Computed values

At the HSE06+SOC level, Ca2AuN [Cmcm] shows a ni at room temperature of 8.7e+19 cm⁻³, a ni at 600 K of 1.3e+20 cm⁻³ and a ni at 900 K of 2e+20 cm⁻³. At the r2SCAN+SOC level, monoclinic Cd2Ge2As3P [C2] (remark: The undoped crystal's own electrons and holes change the coefficient by 10 μV/K or more up to 10¹⁸ per cm³ at 600 K and up to 10¹⁹ at 900 K, and the second set's often at heavier doping and lower temperature too. Those values hang on the gap, and on giving electrons and holes the same relaxation time. r2SCAN usually makes a gap too narrow. HSE06 gives these bands a gap of 0.83 eV) shows a ni at room temperature of 2.7e+14 cm⁻³, a ni at 600 K of 6.6e+16 cm⁻³ and a ni at 900 K of 6.3e+17 cm⁻³. According to HSE06+SOC, monoclinic CdAg2GeTe2Se2 [C2] has a ni at 600 K of 1.7e+16 cm⁻³ and a ni at 900 K of 3.4e+17 cm⁻³. At the HSE06+SOC level, monoclinic SbAs3Se6 [P21/m] shows a ni at 600 K of 1.1e+16 cm⁻³ and a ni at 900 K of 4.3e+17 cm⁻³. According to HSE06+SOC, orthorhombic ScCuBaTeSe2 [Cmcm] has a ni at 600 K of 4.3e+15 cm⁻³ and a ni at 900 K of 1.8e+17 cm⁻³. According to r2SCAN+SOC, monoclinic CaGeSe2 [Pm] (remark: The undoped crystal's own electrons and holes change the coefficient by 10 μV/K or more up to 10¹⁸ per cm³ at 900 K, and the second set's often at heavier doping and lower temperature too. Those values hang on the gap, and on giving electrons and holes the same relaxation time. r2SCAN usually makes a gap too narrow. HSE06 gives these bands a gap of 1.05 eV) has a ni at 600 K of 4.9e+15 cm⁻³ and a ni at 900 K of 1.8e+17 cm⁻³. At the HSE06+SOC level, CuPt-ordered Ga2AsP [R3m] shows a ni at 900 K of 6.6e+14 cm⁻³. According to r2SCAN+SOC, tetragonal Ga2Hf [I41/amd] (remark: The undoped crystal's own electrons and holes change the coefficient by 10 μV/K or more up to 10²¹ per cm³ at 300 K, up to 10²¹ at 600 K and up to 10²¹ at 900 K, and the second set's often at heavier doping and lower temperature too. Those values hang on the overlap, and on giving electrons and holes the same relaxation time. HSE06 gives these bands no gap) has a ni at room temperature of 3.4e+21 cm⁻³, a ni at 600 K of 3.4e+21 cm⁻³ and a ni at 900 K of 3.5e+21 cm⁻³. At the r2SCAN+SOC level, monoclinic ZrHfCa2N4 [P2/m] (remark: The undoped crystal's own electrons and holes change the coefficient by 10 μV/K or more up to 10¹⁸ per cm³ at 900 K, and the second set's often at heavier doping and lower temperature too. Those values hang on the gap, and on giving electrons and holes the same relaxation time. r2SCAN usually makes a gap too narrow. HSE06 gives these bands a gap of 1.37 eV) shows a ni at 600 K of 1.9e+16 cm⁻³ and a ni at 900 K of 5.4e+17 cm⁻³. According to HSE06+SOC, cubic Be5Pt [F-43m] has a ni at room temperature of 7.6e+16 cm⁻³, a ni at 600 K of 6.2e+18 cm⁻³ and a ni at 900 K of 3.5e+19 cm⁻³. According to HSE06+SOC, FeAs2 [Pnnm] has a ni at 900 K of 7e+16 cm⁻³. According to HSE06+SOC, monoclinic MgCuYTe3 [P21/m] has a ni at 600 K of 5.9e+15 cm⁻³ and a ni at 900 K of 2.1e+17 cm⁻³. At the r2SCAN+SOC level, rhombohedral Ag2GeTeO6 [R3] (remark: The undoped crystal's own electrons and holes change the coefficient by 10 μV/K or more up to 10¹⁸ per cm³ at 600 K and up to 10¹⁹ at 900 K, and the second set's often at heavier doping and lower temperature too. Those values, of which some even have their sign reversed, hang on the gap, and on giving electrons and holes the same relaxation time. r2SCAN usually makes a gap too narrow. HSE06 gives these bands a gap of 1.97 eV) shows a ni at 600 K of 5.6e+16 cm⁻³ and a ni at 900 K of 1.4e+18 cm⁻³. At the HSE06+SOC level, orthorhombic AgPSe [Pnma] shows a ni at room temperature of 7.2e+18 cm⁻³, a ni at 600 K of 3.1e+19 cm⁻³ and a ni at 900 K of 6.9e+19 cm⁻³. At the HSE06+SOC level, cubic PbSe2 [Pa-3] shows a ni at room temperature of 3.5e+15 cm⁻³, a ni at 600 K of 3.2e+17 cm⁻³ and a ni at 900 K of 3.1e+18 cm⁻³. According to HSE06+SOC, orthorhombic Ag5PO4F2 [Amm2] has a ni at 900 K of 1.6e+16 cm⁻³. According to HSE06+SOC, Sb2S3 [R-3m] has a ni at 600 K of 3.4e+16 cm⁻³ and a ni at 900 K of 7.9e+17 cm⁻³. According to HSE06+SOC, chalcopyrite CdGeP2 has a ni at 900 K of 5.8e+14 cm⁻³. According to r2SCAN+SOC, diamond cubic Si [Fd-3m] (remark: The undoped crystal's own electrons and holes change the coefficient by 10 μV/K or more up to 10¹⁹ per cm³ at 900 K, and the second set's often at heavier doping and lower temperature too. Those values hang on the gap, and on giving electrons and holes the same relaxation time. r2SCAN usually makes a gap too narrow. HSE06 gives these bands a gap of 1.13 eV) has a ni at 600 K of 5.3e+16 cm⁻³ and a ni at 900 K of 1.2e+18 cm⁻³. At the HSE06+SOC level, Cu2InAlTe4 [I-42m] shows a ni at 600 K of 1.8e+15 cm⁻³ and a ni at 900 K of 9.5e+16 cm⁻³. At the r2SCAN+SOC level, orthorhombic Rh2CaB2 [Fddd] (remark: The undoped crystal's own electrons and holes change the coefficient by 10 μV/K or more up to 10²¹ per cm³ at 300 K, up to 10²¹ at 600 K and up to 10²¹ at 900 K, and the second set's often at heavier doping and lower temperature too. Those values hang on the overlap, and on giving electrons and holes the same relaxation time. r2SCAN can close a real gap. HSE06 gives these bands no gap) shows a ni at room temperature of 8.4e+20 cm⁻³, a ni at 600 K of 9.2e+20 cm⁻³ and a ni at 900 K of 1.1e+21 cm⁻³. According to r2SCAN+SOC, tetragonal AlPt2Zr2Sb [I-42d] (remark: The undoped crystal's own electrons and holes change the coefficient by 10 μV/K or more up to 10¹⁸ per cm³ at 900 K, and the second set's often at heavier doping and lower temperature too. Those values hang on the gap, and on giving electrons and holes the same relaxation time. HSE06 gives these bands a gap of 1.33 eV) has a ni at 600 K of 5.4e+15 cm⁻³ and a ni at 900 K of 4.2e+17 cm⁻³. According to r2SCAN+SOC, orthorhombic SiTe [Cmc21] (remark: The undoped crystal's own electrons and holes change the coefficient by 10 μV/K or more up to 10¹⁸ per cm³ at 600 K and up to 10¹⁹ at 900 K, and the second set's often at heavier doping and lower temperature too. Those values, of which some even have their sign reversed, hang on the gap, and on giving electrons and holes the same relaxation time. r2SCAN usually makes a gap too narrow. HSE06 gives these bands a gap of 0.91 eV) has a ni at room temperature of 1.7e+14 cm⁻³, a ni at 600 K of 2.2e+17 cm⁻³ and a ni at 900 K of 3.2e+18 cm⁻³. According to HSE06+SOC, monoclinic InZnAgTe3 [Cm] has a ni at 600 K of 1.8e+15 cm⁻³ and a ni at 900 K of 7e+16 cm⁻³.